First-principles data

formula	system	functional	remark	most-stable-site segregation energy, bulk TiSi2 same-site reference, negative when bound [eV]
Co occupying Ti sites at the (113) twin plane in C54 TiSi2	1.4 solute atoms per nm², with a the shortest axis and c the longest	RPBE	not checked against measurements	-1.60